First-principles data

Formula & Space group & Functional & Result & observed \\
\hline
LaPd2Ga2 & P4/nmm & r²SCAN & ρ_calc 8.32 g/cc; signed distance to the hull of all other phases (positive above) -12 meV/atom; crystal binding energy relative to isolated atoms 4.43 eV per atom; Fermi-level density of states 0.65 per eV per atom & - \\
Rb2MnO4 & Pnma & r²SCAN+U & ρ_calc 3.75 g/cc; signed distance to the hull of all other phases (positive above) -27 meV/atom & - \\
LuAuIn & P-62m & r²SCAN & ρ_calc 12.37 g/cc; signed distance to the hull of all other phases (positive above) -59 meV/atom; crystal binding energy relative to isolated atoms 4.18 eV per atom; Fermi-level density of states 0.30 per eV per atom & - \\
double perovskite strontium aluminum tantalate & - & r²SCAN & ρ_calc 6.74 g/cc; signed distance to the hull of all other phases (positive above) -55 meV/atom; crystal binding energy relative to isolated atoms 6.59 eV per atom & - \\
HfSe2S & P21/m & r²SCAN+rVV10 & ρ_calc 6.86 g/cc; signed distance to the hull of all other phases (positive above) -6 meV/atom; crystal binding energy relative to isolated atoms 5.06 eV per atom & - \\
CrMn3P4 & Pm & r²SCAN & ρ_calc 5.12 g/cc; signed distance to the hull of all other phases (positive above) 13 meV/atom; crystal binding energy relative to isolated atoms 3.89 eV per atom; Fermi-level density of states 0.46 per eV per atom & - \\
thallium bismuth selenide & R-3m & r²SCAN+rVV10 & ρ_calc 8.05 g/cc; signed distance to the hull of all other phases (positive above) -48 meV/atom; crystal binding energy relative to isolated atoms 3.08 eV per atom & - \\
Sc2NbNi9 & P4/mmm & r²SCAN & ρ_calc 8.05 g/cc; signed distance to the hull of all other phases (positive above) 8 meV/atom; crystal binding energy relative to isolated atoms 5.03 eV per atom; Fermi-level density of states 0.36 per eV per atom & - \\
SrP & P-62m & r²SCAN+rVV10 & ρ_calc 3.50 g/cc; signed distance to the hull of all other phases (positive above) -19 meV/atom; crystal binding energy relative to isolated atoms 4.00 eV per atom & - \\
half-Heusler YNiSb & - & r²SCAN & ρ_calc 7.05 g/cc; signed distance to the hull of all other phases (positive above) -57 meV/atom; crystal binding energy relative to isolated atoms 4.76 eV per atom & - \\
Ba2Sr2Bi2O & I4/mmm & r²SCAN+rVV10 & ρ_calc 6.22 g/cc; signed distance to the hull of all other phases (positive above) -49 meV/atom; crystal binding energy relative to isolated atoms 4.11 eV per atom & - \\
vanadium aluminum carbide MAX phase & P63/mmc & r²SCAN & ρ_calc 4.92 g/cc; signed distance to the hull of all other phases (positive above) -41 meV/atom; Fermi-level density of states 0.59 per eV per atom & density = 4.87 g/cm³ (MAX phase, single crystal, theoretical density from lattice constants) \\